Simulation summary

PBEsol ΔSCF on r2SCAN+rVV10 geometries predicts that a C atom (in C12H14O3Y; bonded to H, O, 2 C and Y) of the adsorbed product of the step O-Y(MeCp)2* + O3 → O-Y(MeCp)(MeCpO3)* (earlier: Y(MeCp)3 binds at O-H and loses MeCp as MeCpH) on α-cristobalite SiO2(101) with 4.9 single silanols per nm² (coverage 0.61 per nm²) (remark: not checked against measurements; the product may have lower forms) has a core-level C 1s binding-energy shift (relative to C bonded to H, 2 C and Y in gaseous Y(MeCp)3, C-C 1.41 Å, C-Y 2.72 Å) of 2.17 eV.
HSE06 ΔSCF on r2SCAN+rVV10 geometries gives a C atom (in C8H25N4Sn; bonded to 3 H and N; one of 8 alike) of reacted Sn(NMe2)4 (turned into C8H25N4Sn (with H from the slab, on Hf and O)) on monoclinic HfO2(001) hydroxylated to 7.6 bridged OH groups/nm² (θ = 0.95 nm⁻²) (remark: not checked against measurements; other products may be lower) a core-level C 1s binding-energy shift (relative to C bonded to 3 H and N in gaseous Sn(NMe2)4) of 0.01 eV.
HSE06 ΔSCF on r2SCAN+rVV10 geometries gives a C atom (in C5H13AlO; bonded to 3 H and Al; one of 2 alike) of reacted AlMe2(OiPr) (turned into C5H14AlO2 (with OH from the slab, on Si)) on Si0.5Ge0.5(100) with Si–OH and Ge–H on every dimer, alternating sides along the dimer row (θ = 0.82 nm⁻²) (remark: not checked against measurements; one random arrangement of the alloy; other products may be lower) a core-level C 1s binding-energy shift (relative to C bonded to 3 H and Al in gaseous AlMe2(OiPr)) of -1.77 eV.
r2SCAN ΔSCF on r2SCAN+rVV10 geometries predicts that a C atom (in C4H13N2Si; bonded to 3 H and N; C-N 1.45 Å; one of 2 alike) of reacted SiH(NMe2)3 (split into C4H13N2Si (on Ga and N) and C2H6N (on Ga)) on GaN(10-10) (clean surface) (θ = 1.01 nm⁻²) (remark: not checked against measurements; other products may be lower) has a core-level C 1s binding-energy shift (relative to C bonded to 3 H and N in gaseous SiH(NMe2)3) of -0.42 eV, an initial-state part of the C 1s shift (relative to C bonded to 3 H and N in gaseous SiH(NMe2)3) of 0.89 eV and a final-state (screening) part of the C 1s shift (relative to C bonded to 3 H and N in gaseous SiH(NMe2)3) of -1.31 eV.